Calculations on F diffusion along the Σ11 (113)[1-10] symmetric tilt grain boundary in bcc W with RPBE (remark: the same calculation in r2SCAN missed its lab check) yield an excess energy of F on a substitutional site over the most favorable F configuration there of 0.74 eV and an energy difference between interstitial F and the most stable state of F there of 0.00 eV.
Calculations on F diffusion along the Σ7(321)[1̄11] STGB in fcc Rh with PBEsol (remark: the same calculation in r2SCAN missed its lab check) yield an excess energy of F on a substitutional site over the most favorable F configuration there of 0.00 eV, a ΔE(F_Rh–V_Rh) vs. the lowest-energy F configuration there of 0.47 eV and an energy difference between interstitial F and the most stable state of F there of 0.66 eV.